| Compound | Symmetry | System | Method | Theoretical E_g [eV] |
|---|---|---|---|---|
| orthorhombic AlBi2In3Sb2 | Fmm2, No. 42 | 2D form, 2-layer | vdW-DF2 | 0.00 |
| rhombohedral Cd2S3Se2Zn3 | R3m, No. 160 | - | LDA | 0.67 |